When aqueous [WOF3(H2O)2] + H⁺ + e⁻ ⇌ [WF3(OH)(H2O)2] is calculated with PBE0-D3(BJ)/SMD//B3LYP-D4 with no outer waters (remark: the same calculation in ωB97M-V/SMD missed its lab check; the method's mean absolute error on like measurements is 0.38 V), the standard reduction potential vs SHE is -0.81 V.
We ran r²SCAN with semicore states on an O atom (bonded to 2 In, 1 Ga and 1 Zn at 1.91 to 2.21 Å) in amorphous In-Ga-Zn oxide (In:Ga:Zn = 3:1:1) (defect-free, quenched sample 5) (remark: such values missed their lab check; a learned potential made the glass) and found that its quadrupole coupling C_Q of ¹⁷O is 3.06 MHz.
We ran optB86b-vdW on r²SCAN geometries on Os replacing C in TiC (titanium carbide) [Fm-3m] (remark: not checked against measurements) and found that its solution energy (against bulk Os and diamond) is 6.99 eV.
When the reaction O-H* + GeH4 → O-GeH3* + H2 (first ligand exchange) on low-cristobalite SiO2(101) carrying 4.9 single (Q³) SiOH groups per 100 Å² (periodic cell with a 1.63 nm² cross section) is calculated with HSE06-D3(BJ)//r²SCAN+rVV10 (remark: r2SCAN+rVV10 missed its lab check on barriers), the activation barrier (from the adsorbed state) is 2.04 eV, the transition-state energy (relative to the separated reactants) is 1.77 eV, the reverse barrier (from the adsorbed products) is 2.06 eV and the overall barrier (largest rise from any state to a later one, desorption included) is 2.04 eV.
When the loss of one H atom from adsorbed CH3CH2OH to the Mo(110) surface, leaving CH3CH2O* and H*, at a N(CH3)2 precoverage of 4.5 per nm² (simulation cell of 1.12 nm² in the surface plane) is calculated with harmonic transition-state theory on optB88-vdW//rev-vdW-DF2 (remark: the same calculation in rev-vdW-DF2 missed its lab check on clean surfaces' barriers; the layer rearranges into a higher form than its reference, and a lower one may exist), the log10 of the forward rate constant in s⁻¹ (200 °C) is 10.6, the log10 of the forward rate constant in s⁻¹ (300 °C) is 10.8, the log10 of the forward rate constant in s⁻¹ (400 °C) is 11.0 and the log10 of the backward rate constant in s⁻¹ (300 °C, per site at unit coverages) is -1.8.
We ran r²SCAN+rVV10 on rev-vdW-DF2 geometries on an ordered monolayer of the thiol C8H18S (R-SH → RS* + ½ H2, R = octyl) on bare Cu(110) (3.72 molecules per nm², 1 per cell) (remark: this kind of calculation missed its lab check; without the metal adatoms that real thiolates bind; such changes were mostly too negative; a thicker slab binds a little more weakly) and found that its change in work function on coating is -0.62 eV.
We ran rev-vdW-DF2 on an ordered monolayer of the sulfonic acid C8H18O3S (R-SO3H → RSO3* + ½ H2, R = octyl) on bare Rh(111) substrate (3.22 molecules/nm², 1 per cell) (remark: this kind of calculation missed its lab check; such changes were mostly too negative) and found that its change in work function on coating is -2.25 eV.
When the reaction Ti(CH3)Cl3* → TiCl3* + CH3* on Si/Ti-terminated Ti5Si3(0001) is calculated with harmonic transition-state theory on rev-vdW-DF2 (remark: this method missed its lab check on barriers; the program warned about an electronic state; a stray imaginary mode, so a lower structure may lie near; it probably has a faster way to split), the log10 of the forward rate constant in s⁻¹ (200 °C) is 11.5, the log10 of the forward rate constant in s⁻¹ (300 °C) is 11.8, the log10 of the forward rate constant in s⁻¹ (400 °C) is 12.0 and the log10 of the backward rate constant in s⁻¹ (300 °C, per site at unit coverages) is -5.4.
When the gas-phase protolysis Ni(CH2CHCH2)Cp + CH3CH2OH → Ni(CH3CH2O)Cp + CH3CHCH2 is calculated with transition-state theory with Eckart tunneling on r²SCAN-D4//ωB97X-D3(BJ) (remark: the same calculation in ωB97M-V missed its lab check on rates; needs a change of spin, so may be far slower; another path, which needs no crossing of spins, may set the rate), the log10 of the rate constant in cm³ molecule⁻¹ s⁻¹ (100 °C, triplet path, high-pressure limit) is -23.7, the log10 of the rate constant in cm³ molecule⁻¹ s⁻¹ (200 °C, triplet path, high-pressure limit) is -21.8, the log10 of the rate constant in cm³ molecule⁻¹ s⁻¹ (300 °C, triplet path, high-pressure limit) is -20.4 and the log10 of the rate constant in cm³ molecule⁻¹ s⁻¹ (400 °C, triplet path, high-pressure limit) is -19.5.
When the gas-phase reaction Hf(CH3)2Cp2 + SiCl(OSiH3)3 → Hf(CH3)Cp2Cl + Si(CH3)(OSiH3)3 (second reactant: a molecular model of a chloride; surface modeled: silica) is calculated with transition-state theory with Eckart tunneling on r²SCAN-D4//ωB97X-D3(BJ) (remark: not checked against measurements; part of the path wasn't followed, so the barrier may be higher), the log10 of the rate constant in cm³ molecule⁻¹ s⁻¹ (100 °C, high-pressure limit) is -33.8, the log10 of the rate constant in cm³ molecule⁻¹ s⁻¹ (200 °C, high-pressure limit) is -30.5, the log10 of the rate constant in cm³ molecule⁻¹ s⁻¹ (300 °C, high-pressure limit) is -28.2 and the log10 of the rate constant in cm³ molecule⁻¹ s⁻¹ (400 °C, high-pressure limit) is -26.6.
When the reaction Hf(NH2)F2* + H* → Hf(NH2)F* + HF* on Hf/N-terminated HfN(100) is calculated with optB88-vdW//rev-vdW-DF2 (remark: the same calculation in rev-vdW-DF2 missed its lab check; freeing the products takes more than this barrier; only an estimate, as no saddle converged; a reactant or product has no intact minimum), the activation barrier from the separately adsorbed reactants is 2.73 eV.
When the V_Al–I complex in Al3Ni2 [P-3m1] (energetically most favorable Al site) is calculated with PBEsol on rescaled r²SCAN geometries (remark: not checked against measurements; the lowest interstitial has a host atom off its site, which may take a high barrier to reach; in the undisturbed crystal it would dissolve less, bind to vacancies much more strongly and perhaps move faster; includes the vacancy's move to another kind of site), the log10 of the vacancies per host atom needed to trap half of the I (100 °C) is -55.5, the log10 of the vacancies per host atom needed to trap half of the I (400 °C) is -30.6 and the log10 of the vacancies per host atom needed to trap half of the I (800 °C) is -19.1.